Simulation summary

Q: What does PBE give for ordered W$_{0.5}$Mo$_{0.5}$Te$_2$ (#51) (remark: doubtful: it includes the strain energy of another functional's geometry)?
A: The energy of formation is -0.18 eV per atom.

Task: estimate the PBEsol result for ordered PtGe$_{0.5}$Si$_{0.5}$ (#31).
Answer: energy of formation -0.62 eV per atom

Q: What does PBE give for Zr$_4$CN$_3$ (#221)?
A: The energy of formation is -1.76 eV per atom.

When Al2MgO4 (Fd-3m) is measured, the formation enthalpy is -2299.9 kJ/mol, or -3.4053 eV/atom (spinel).
Task: estimate the r²SCAN+D3(BJ) result for Al$_2$MgO$_4$ spinel (remark: doubtful: it includes the strain energy of another functional's geometry).
Answer: energy of formation -3.26 eV per atom